We ran HSE06 ΔSCF on r²SCAN+rVV10 geometries on a surface Ga atom (bonded to 4 O, and to O of the adsorbate; 2.7 Å below the adsorbate-free surface's top heavy atom) beside the adsorbed product of the step O-MoO2Cl* + H2O → O-MoO2(OH)* + HCl (earlier: MoO2Cl2 binds at O-H and loses Cl as HCl) on a-InGaZnO4 functionalized with OH at 6.9 groups/nm² (areal coverage of 0.86 per square nanometer) (remark: its lab check passed, but had no case like this; one small patch, and a learned potential made the glass; the surface is metastable, as it has a lower form; the product may have lower forms) and found that its Ga 2p3/2 binding energy shift relative to the substrate peak is 0.44 eV.